Simulation summary

La3NbO7 (C2221) / r²SCAN / hole effective mass along the a axis: 1.1 m0 / hole effective mass along the c axis: 5.1 m0 / hole effective mass along b: 6.3 m0
NH4La(SO4)2 (P21/m) / r2SCAN + spin-orbit coupling / VB spin splitting: 0.00 meV / spin-splitting coefficient αVB: 0.00 eV Å / conduction-electron spin splitting: 0.00 meV / conduction-band spin-splitting coefficient α: 0.00 eV Å
BaGeTe2 (C2/c, #15) / r2SCAN+rVV10 / elastic constant C44: 2.7 GPa / elastic constant C55: 9.2 GPa / elastic constant C66: 25.5 GPa / elastic constant C15: 2.2 GPa / elastic constant C25: -0.7 GPa / elastic constant C35: 4.6 GPa
intermetallic TaCo3 (I4/mmm, #139) / r²SCAN / closest Ta–Co contact distance: 2.53 angstrom / NN Co–Co separation: 2.54 angstrom
C8H8Br2N4O2Re (C2/c) / r2SCAN+rVV10 / size of the spin moment per rhenium atom with spin-orbit interaction included: 0.32 μB / total spin moment (SOC included): 0.97 μB per formula unit
Ba2CuZnO4 (P4/mmm) / r2SCAN+U / E above hull: 78 meV/atom / crystallographic density Dx: 5.54 g/cm3
BiMnFeAmO6 (P21) / r2SCAN+U / valence-band effective DOS at 300 K: 1.8e+21 per cm³ / separation of the two highest valence bands in the VBM spin channel: 0.00 eV / ΔE to VB top of opposite spin: 0.96 eV
TlPb2PuBr8 (thallium lead plutonium bromide) (P2/m, #10) / r2SCAN+rVV10 / spontaneous magnetization: 0.13 T
GePd8Sb2 (Immm, #71) / r²SCAN / avg. Bader charge (Pd): -0.21 e / avg. Bader charge (Ge): 0.50 e / avg. Bader charge (Sb): 0.60 e
Cu7Ge3 (C2/m) / r²SCAN / elastic constant C46: -4.3 GPa
intermetallic Ca2Au2Sn (P4/mbm, #127) / r²SCAN / interband contribution to ε2 at 3 eV: 6.5 / interband contribution to ε2 at 5 eV: 4.6
MnO8SbSn2 (Cmmm, #65) / r2SCAN+U / closest Mn–O contact distance: 1.93 angstrom / closest Sb–O contact distance: 1.97 angstrom / closest Sn–O contact distance: 2.05 angstrom
Mg2Sn3O8 (C2/m) / r2SCAN shifted to the HSE06 gap / static refractive index n(0): 1.82 / electronic part of the relative permittivity (εel): 3.31 / index of refraction at 589 nm: 1.85 / long-wavelength refractive-index anisotropy: 0.057 / Δn(589 nm): 0.057 / Abbe no.: 40
FeIrCl6 (P-31c) / r2SCAN+U+rVV10 shifted to the HSE06 gap / calculated absorption onset relative to the band gap: 0.06 eV / threshold energy for direct absorption of 10 per micrometer: 2.11 eV / linear absorption coefficient (direct transitions, 589 nm): 9.7 per μm / maximum theoretical PV efficiency for a 0.5-micrometer-thick absorber (direct absorption only): 18.7 %
KBe2PH2 (Cmcm) / r²SCAN / absolute value of eQV_zz/h at the hydrogen nucleus: 0.047 MHz / maximum hydrogen nuclear quadrupole resonance (NQR) frequency: 0.040 MHz
intermetallic Ti3TaRu2 (P4/mmm, #123) / r²SCAN / calculated bandgap: 0.00 eV